DFT results

Ca2GaBiAs in P21/m by r2SCAN+rVV10 → minimum Ga–As interatomic distance 2.39 Å, minimum Ga–Bi interatomic distance 2.75 Å, minimum Ca–As interatomic distance 2.86 Å
In5La4Ba in P4/mmm, No. 123 by r2SCAN meta-GGA → minimum La–In interatomic distance 3.38 Å, minimum Ba–In interatomic distance 3.70 Å